PBEsol run on rhombohedral Pb2ScNaO6 in R3, No. 146, under biaxial strain of -0.5% in the (10-10) plane (remark: without LO-TO splitting) finished: highest Γ-point phonon frequency = 569 cm^-1
r2SCAN+rVV10 run on alpha-stannous selenide in Pnma, No. 62, sheared by +2.25% between the [010] and [100] axes (remark: doubtful: the cell may not be fully relaxed; without LO-TO splitting) finished: highest Γ-point phonon frequency = 193 cm^-1
PBEsol run on tetragonal AgCd2Y3 in P4/mmm, No. 123 finished: intrinsic resistivity at 300 K = 50.1 μΩ·cm
TM run on monoclinic InGeSn4Te6 in C2/m, No. 12 (remark: doubtful: it includes the strain energy of another functional's geometry) finished: ΔE_f = -0.24 eV per atom
HSE06 run on monoclinic ScYNa2S4 in P2/m, No. 10 finished: reciprocal of the direction-averaged inverse hole effective mass = 0.528 m_e, Voigt–Reuss–Hill shear modulus = 34.09 GPa, polycrystalline Young's modulus (Hill) = 83.82 GPa, max. Γ phonon freq. (computed cell) = 314.7 cm^-1, ν (Hill average) = 0.229, longitudinal sound velocity v_l (polycrystalline) = 5.703 km s⁻¹
PET-OMat-S (machine-learned potential) run on orthorhombic AlGaTe2 in Pnma, No. 62 finished: incompressibility = 17 GPa
HSE06 run on Mg2ScGe in P4/mmm finished: computed band-gap energy = 0.00 eV
PBEsol run on hexagonal HgSrSi in P63/mmc, No. 194, uniaxial [0001] strain of +1.6% finished: frequency of the lowest Γ-point optical mode (negative values denote imaginary frequencies) = 47.01 cm^-1
HSE06 run on trigonal lithium aluminum ditelluride in P-3m1, No. 164 finished: computed band-gap energy = 1.14 eV
HSE06 run on monoclinic ZrLi2KCsSe4 in P2, No. 3, uniaxial ε_[100] = -3%, ε_⊥ = 0 finished: computed band-gap energy = 3.32 eV
HSE06 run on tetragonal TiHfTe4 in I-4m2, No. 119 (remark: doubtful: it includes the strain energy of another functional's geometry) finished: ΔE_f = -0.66 eV per atom
PBEsol run on monoclinic Ga3PAsSb in Cm, No. 8 finished: incompressibility = 65 GPa